Computed values

| formula | symmetry | functional | remark | result |
|---|---|---|---|---|
| actinium(III) iodide | P6₃/m | HSE06 | - | calculated least direct gap 3.73 eV; calculated band gap with spin-orbit coupling 3.31 eV; calculated least direct gap with spin-orbit coupling 3.31 eV |
| TiP4O12 | C2/c | HSE06 | - | calculated least direct gap 4.21 eV; calculated band gap with spin-orbit coupling 4.19 eV |
| HgGeBr2 | R3m | HSE06 | - | calculated least direct gap 2.67 eV; calculated band gap with spin-orbit coupling 1.99 eV; calculated least direct gap with spin-orbit coupling 2.63 eV |
| Ba2CdS2F2 | P-4m2 | HSE06 | - | calculated least direct gap 3.35 eV; calculated band gap with spin-orbit coupling 3.32 eV |
| Na2UNpN4 | P2/m | HSE06 | - | calculated least direct gap 1.30 eV |
| CdSn₂F₆·6H₂O | P1̄ | HSE06 | - | calculated least direct gap 5.33 eV; calculated band gap with spin-orbit coupling 5.30 eV; calculated least direct gap with spin-orbit coupling 5.32 eV |
| LiTlPbF4 | P21/m | HSE06 | - | calculated least direct gap 5.47 eV; calculated band gap with spin-orbit coupling 5.08 eV; calculated least direct gap with spin-orbit coupling 5.22 eV |
| PbSmInBr₆ | P3̄1c | r²SCAN+rVV10 | 4f levels left out | calculated least direct gap 3.33 eV |
| GaSiAsSe | P3m1 | HSE06 | - | calculated least direct gap 1.83 eV; calculated band gap with spin-orbit coupling 1.44 eV |
| NOClF₄ | I4cm | HSE06 | - | calculated least direct gap 3.94 eV; calculated band gap with spin-orbit coupling 3.94 eV |
| CuInHfTe₂Se | Cmcm | HSE06 | - | calculated least direct gap 0.47 eV; calculated band gap with spin-orbit coupling 0.41 eV; calculated least direct gap with spin-orbit coupling 0.41 eV |
| V₆O₅F₁₉ | P1 | HSE06 | - | calculated least direct gap 3.57 eV |